Simulation summary

clean Cu(111), isopropoxodimethylaluminium adsorbed on a full inhibitor layer of acetic acid (bound by AcOH → C2H3O2* + ½ H2; 6.7 per nm²), less one molecule per cell,, 1.48 nm² cell | r2SCAN+rVV10 | minimum interatomic distance between C of the adsorbed molecule and Cu of the substrate surface 2.33 Å | smallest separation between an Al atom of the molecule and an O atom of an inhibitor 1.83 Å | Δz of the precursor's Al from the undisturbed layer's top heavy atom, positive above it 0.1 Å | net charge of the adsorbed molecule by Bader charge analysis 0.21 e